Simulation summary

| formula | theory | result |
|---|---|---|
| MoOBr3 on the Mo/Si-terminated (110) surface of tetragonal MoSi2 | rev-vdW-DF2 | minimum bond length from adsorbed-species molybdenum to surface silicon 2.51 Å; minimum Mo-Mo bond length between adsorbate and surface 2.88 Å; minimum bond length from adsorbed-species bromine to surface molybdenum 2.68 Å; minimum bond length from adsorbed-species bromine to surface silicon 2.91 Å; minimum bond length from adsorbed-species oxygen to surface molybdenum 2.06 Å; internal Mo-Br bond length of the adsorbate 2.64 Å |
| Mo(PF3)4 adsorbate on Mo3Si(110), Si-terminated | rev-vdW-DF2 | minimum bond length from adsorbed-species molybdenum to surface silicon 2.73 Å; minimum Mo-Mo bond length between adsorbate and surface 2.97 Å; longest Mo-P bond length in the adsorbate 2.36 Å; longest F-P bond length in the adsorbate 1.59 Å |
| MoO2Cl adsorbed on Si-terminated Mo5Si3(110) | rev-vdW-DF2 | minimum bond length from adsorbed-species molybdenum to surface silicon 2.40 Å; minimum Mo-Mo bond length between adsorbate and surface 2.72 Å; minimum bond length from adsorbed-species chlorine to surface molybdenum 2.51 Å; minimum bond length from adsorbed-species oxygen to surface silicon 1.68 Å; minimum bond length from adsorbed-species oxygen to surface molybdenum 2.03 Å; internal Mo-Cl bond length of the adsorbate 2.80 Å |